Calculated properties

Calculations on PrHg(110) (Pm3̄m) on top of GeO₂(101̄0) (P3₁21) with r2SCAN+rVV10 with HSE06 band edges (remark: this method failed a lab check: a barrier's change between two metals on one substrate; 4f levels left out) yield an electron barrier of 0.83 eV and a hole barrier of 4.61 eV.
Calculations on Ru(0001) deposited on Zr-terminated CaZrO₃(010) with r2SCAN+rVV10 with HSE06 band edges yield an electron barrier of 2.35 eV.
Calculations on an YSe/α-Ga₂O₃(0001) Schottky contact with r2SCAN with HSE06 band edges (remark: this method failed its lab check) yield an electron barrier of 1.91 eV and a hole barrier of 2.71 eV.
With r2SCAN+rVV10 with HSE06 band edges, we obtain for Pm-3m FeNi3(100) on Fm-3m BaTe(100) (remark: this method failed a lab check: a barrier's change between two metals on one substrate) an electron barrier of 0.10 eV and a hole barrier of 1.95 eV.
Calculations on a Cr/ZnO(0001) Schottky contact with r2SCAN with HSE06 band edges (remark: this method failed its lab check) yield an electron barrier of -0.20 eV and a hole barrier of 2.70 eV.
With r2SCAN+rVV10 with HSE06 band edges, we obtain for Cu(110) (Fm3̄m) on top of MgNb₂O₆(010) (Pbcn) (remark: this method failed a lab check: a barrier's change between two metals on one substrate) an electron barrier of 1.10 eV and a hole barrier of 4.09 eV.
With r2SCAN+rVV10 with HSE06 band edges, we obtain for Cmcm TiSi2(021) on R-3c LaAlO3(11-20) (remark: this method failed a lab check: a barrier's change between two metals on one substrate) an electron barrier of 1.13 eV and a hole barrier of 4.11 eV.
With r2SCAN with HSE06 band edges, we obtain for V3Ge on AlGaN2(10-10) (remark: this method failed its lab check) an electron barrier of 1.67 eV and a hole barrier of 2.52 eV.